First-principles data

According to DFT-PBEsol, chromium diarsenide in C2/m ([001] axis strained uniaxially by +3%) has a calculated band gap of 0.00 eV. At the HSE12 level, Li5AgCu4 in Cmmm shows a calculated band gap of 0.00 eV. According to mBJ, ordered LiIn0.5Al0.5Se0.5S1.5 in P1 (+1.6% biaxial strain parallel to (001), zero out-of-plane strain) has a calculated band gap of 3.74 eV. According to DD-r²SCANH, Cs2PtCl2Br2 in Pmm2 has a calculated band gap of 5.39 eV. According to hybrid DFT (HSE06), TiTa2W3 in Cmm2 has a calculated band gap of 0.00 eV. According to DFT (r2SCAN), AlRh2Si in P4/mmm has a calculated band gap of 0.00 eV. According to HSE06+D3(BJ), ZrPtSSe3 in P3m1 (+2.25% biaxial strain in the (0001) plane) has a calculated band gap of 0.20 eV. At the HSE06+D3(BJ) level, ordered GaTe0.25Se0.25S0.5 in R3m shows a calculated band gap of 1.18 eV. According to DSH, Ba2GaTaO6 in Fm-3m has a calculated band gap of 6.40 eV. At the DFT (LDA) level, Al2BP2As in P3m1 (+1% biaxial strain in the (0001) plane, other dimensions held) shows a calculated band gap of 0.96 eV. According to hybrid DFT (HSE06), BaMg2Ge2 in Fmmm has a calculated band gap of 0.00 eV. According to DFT (r2SCAN), ScLa in P-6m2 has a calculated band gap of 0.00 eV.